Si substituting for Al at the coincidence interface of Al3Sc(111) with Si-terminated 3C-SiC(111), one solute atom per 1.16 nm², matched at 4:13 surface cells, rotated by 13.9°, SiC strained by 4.1% and 4.1% by r2SCAN meta-GGA (remark: not checked against measurements; an idealized interface, with no sites tried inside the SiC) -> E$_{seg}$,min (from a substitutional site in bulk Al$_3$Sc, negative if bound) -0.43 eV
Ru-for-Sc substitution at the coincidence-type interphase boundary between (111)-oriented Al$_3$Sc and (0001)-oriented Ti, in place of scandium at 3.6 Å from the interface, solute coverage of one atom per 0.87 nm², 1 surface cells matched to 4, twisted by 0°, titanium under -1.6% and -1.6% strain by r2SCAN meta-GGA (remark: not checked against measurements; an idealized interface, with no sites tried inside the Ti) -> segregation energy relative to a substitutional site in bulk Al$_3$Sc (negative = favorable segregation) -0.01 eV
Co on the Al sublattice at the Σ5 (310)[001] symmetric tilt GB of Cu3Au-type Al$_3$Sc, 1.06 nm² per solute atom by DFT (PBEsol) (remark: not checked against measurements) -> E$_{seg}$,min (from a substitutional site in bulk Al$_3$Sc, negative if bound) -1.43 eV
Sc substituting for Al at the coincidence interface of Al3Sc(111) with N-terminated wurtzite AlN(000-1), substituting on the most compressed Al site, one antisite atom per 1.16 nm², matched at 4:13 surface cells, rotated by 13.9°, AlN strained by 3.2% and 3.2% by r2SCAN meta-GGA (remark: not checked against measurements; an idealized interface, with no sites tried inside the AlN) -> segregation energy relative to a substitutional site in bulk Al$_3$Sc (negative = favorable segregation) -0.46 eV
P-for-Sc substitution at the coincidence-type interphase boundary between (111)-oriented Al$_3$Sc and (0001)-oriented Ru, one solute atom per 0.87 nm², with Ru strained 2.7% and 2.7% to fit a 3:13 surface-cell match at 16.1° rotation by RPBE (remark: not checked against measurements; an idealized interface, with no sites tried inside the Ru; the solute relaxes over 1 Å off that site) -> E$_{seg}$,min (from a substitutional site in bulk Al$_3$Sc, negative if bound) -1.71 eV